{"formula": "gas-phase reaction InI3 + H2O → InI2(OH) + HI", "xc": "CCSD(T)//PBE0-D3(BJ)", "remark": "not checked against measurements", "reaction enthalpy at 298 K [kJ/mol]": 112.1}
{"formula": "gas-phase reaction Al(C2H5)2(CH3) → Al(C2H5)2 + CH3", "xc": "r2SCAN+rVV10//PBE0-D3(BJ)", "remark": "not checked against measurements", "reaction enthalpy at 298 K [kJ/mol]": 319.6}
{"formula": "gas-phase abstraction Ru(C2H5)Cp(CO)2 + OH → Ru(CH3CH)Cp(CO)2 + H2O", "xc": "ωB97M-V//ωB97X-D3(BJ)", "remark": "this method missed its lab check on transition metals' reaction enthalpies", "enthalpy of reaction at 298 K [kJ/mol]": -85.6, "reaction free energy ΔG at 100 °C and 1 bar [kJ/mol]": -92.6, "reaction free energy ΔG at 200 °C and 1 bar [kJ/mol]": -94.3, "reaction free energy ΔG at 300 °C and 1 bar [kJ/mol]": -96.1, "reaction free energy ΔG at 400 °C and 1 bar [kJ/mol]": -97.8}
{"formula": "gas-phase protolysis IrCp(CO)2 + CH3OH → Ir(CH3O)(CO)2 + CpH", "xc": "PW6B95-D3(BJ)//ωB97X-D3(BJ)", "remark": "the same calculation in ωB97M-V missed its lab check on transition metals' reaction enthalpies", "enthalpy of reaction at 298 K [kJ/mol]": 159.6}
{"formula": "gas-phase reaction Ti(NMe2)4 + NH3 → Ti(NH2)(NMe2)3 + HNMe2", "xc": "ωB97M(2)//PBE0-D3(BJ)", "remark": "not checked against measurements", "reaction enthalpy at 298 K [kJ/mol]": 14.4}
{"formula": "gas-phase ligand-exchange reaction MoF6 + Al(CH3)2Cl → MoClF5 + Al(CH3)2F", "xc": "ωB97M-V//ωB97X-D3(BJ)", "remark": "not checked against measurements", "enthalpy of reaction at 298 K [kJ/mol]": 11.4, "reaction free energy ΔG at 100 °C and 1 bar [kJ/mol]": 5.2, "reaction free energy ΔG at 200 °C and 1 bar [kJ/mol]": 3.6, "reaction free energy ΔG at 300 °C and 1 bar [kJ/mol]": 2.0, "reaction free energy ΔG at 400 °C and 1 bar [kJ/mol]": 0.4}
{"formula": "gas-phase reaction Ir(EtCp)(chd) + H2 → IrH(chd) + EtCpH", "case": "chd: 1,3-cyclohexadiene", "xc": "ωB97M-V//PBE0-D3(BJ)", "remark": "not checked against measurements", "reaction enthalpy at 298 K [kJ/mol]": 255.4, "ΔG (298 K, 1 bar) [kJ/mol]": 231, "ΔG (500 K, 1 bar) [kJ/mol]": 213, "ΔG (700 K, 1 bar) [kJ/mol]": 197}
{"formula": "protonolysis reaction MoO2Cl2(g) + HI(g) → MoO2ClI(g) + HCl(g)", "xc": "PW6B95-D3(BJ)//ωB97X-D3(BJ)", "remark": "the same calculation in ωB97M-V missed its lab check on transition metals' reaction enthalpies", "enthalpy of reaction at 298 K [kJ/mol]": -3.1}
{"formula": "the gas-phase reaction Ru(chd)(CO)2 + Si(CH3)(OSiH3)3 → Ru(Si(OSiH3)3)(CH3)(chd)(CO)2", "case": "second reactant: a molecular model of a methyl; surface modeled: a low-k organosilicate; chd: 1,3-cyclohexadiene", "xc": "PW6B95-D3(BJ)//ωB97X-D3(BJ)", "remark": "not checked against measurements", "enthalpy of reaction at 298 K [kJ/mol]": 0.2}
{"formula": "gas-phase protolysis Al(CH3CH(CH3)O)(CH3)2 + HCl → Al(CH3CH(CH3)O)(CH3)Cl + CH4", "xc": "CCSD(T)//ωB97X-D3(BJ)", "enthalpy of reaction at 298 K [kJ/mol]": -167.6}
{"formula": "gas-phase reaction GeMe3(nPr) → GeHMe3 + propene", "xc": "ωB97M-V//PBE0-D3(BJ)", "remark": "not checked against measurements", "reaction enthalpy at 298 K [kJ/mol]": 105.1, "ΔG (298 K, 1 bar) [kJ/mol]": 57, "ΔG (500 K, 1 bar) [kJ/mol]": 22, "ΔG (700 K, 1 bar) [kJ/mol]": -12}
{"formula": "the gas-phase reaction SiCl3CH3 → SiCl2CH2 + HCl", "xc": "r2SCAN+rVV10//PBE0-D3(BJ)", "reaction enthalpy at 298 K [kJ/mol]": 346.6}
{"formula": "gas-phase ligand-exchange reaction ZrF4 + Si2H6 → ZrHF3 + SiH3SiH2F", "xc": "PBE0-D3(BJ)//ωB97X-D3(BJ)", "remark": "not checked against measurements", "enthalpy of reaction at 298 K [kJ/mol]": 107.2}
{"formula": "gas-phase reaction Si(CH3)3(N(CH3)2) + C6H5OH → Si(CH3)3(OC6H5) + HN(CH3)2", "case": "second reactant: a molecular model of a phenolic hydroxyl; surface modeled: an oxidised carbon mask, or a resist", "xc": "ωB97M-V//ωB97X-D3(BJ)", "remark": "not checked against measurements", "enthalpy of reaction at 298 K [kJ/mol]": -49.9, "reaction free energy ΔG at 100 °C and 1 bar [kJ/mol]": -45.4, "reaction free energy ΔG at 200 °C and 1 bar [kJ/mol]": -43.6, "reaction free energy ΔG at 300 °C and 1 bar [kJ/mol]": -41.6, "reaction free energy ΔG at 400 °C and 1 bar [kJ/mol]": -39.5}
{"formula": "gas-phase reaction SiH2(NEt2)2 + NH3 → SiH(NH2)(NEt2)2 + H2", "xc": "ωB97M-V//PBE0-D3(BJ)", "reaction enthalpy at 298 K [kJ/mol]": -58.3, "ΔG (298 K, 1 bar) [kJ/mol]": -47, "ΔG (500 K, 1 bar) [kJ/mol]": -40, "ΔG (700 K, 1 bar) [kJ/mol]": -34}
{"formula": "gas-phase reaction CoCp(CO)2 → CoCp(CO) + CO", "xc": "r2SCAN+rVV10//PBE0-D3(BJ)", "remark": "the same calculation in ωB97M-V missed its lab check", "reaction enthalpy at 298 K [kJ/mol]": 193.5}